tetragonal LaYMgAl in P4mm by HSE06 -> D(E) averaged from about 0.2 eV below to about 0.2 eV above EF 0.480 states/eV per atom, average vF 3.937 10⁵ m/s
Y2NiZn in P4/mmm by r²SCAN -> D(E) averaged from about 0.2 eV below to about 0.2 eV above EF 0.582 states/eV per atom, average vF 4.565 10⁵ m/s, Voigt–Reuss–Hill shear modulus 36.27 GPa, VRH Young's modulus 93.78 GPa, stiffness matrix element C11 131.3 GPa, stiffness matrix element C12 48.32 GPa